We ran DFT (r2SCAN) on Sc replacing Si complexed with vanadium replacing Si in 4H-SiC (4H polytype, charge state 0, first Si site: 4 C neighbours at 1.88–1.89 Å, second Si site: 4 C neighbours at 1.89–1.90 Å) (remark: such values missed their lab check) and found that its defect-induced change in the 2p binding energy of one silicon atom 3.8 Å from the center of the defect (initial-state model, relative to the perfect crystal) is 0.28 eV, its mean initial-state Si 2p binding energy shift of 2 atoms at 4.0 Å from the defect centre, relative to the pristine crystal is 0.18 eV, its defect-induced change in the 2p binding energy of one silicon atom 4.2 Å from the center of the defect (initial-state model, relative to the perfect crystal) is -0.20 eV and its mean initial-state Si 2p binding energy shift of 2 atoms at 4.4 Å from the defect centre, relative to the pristine crystal is 0.18 eV.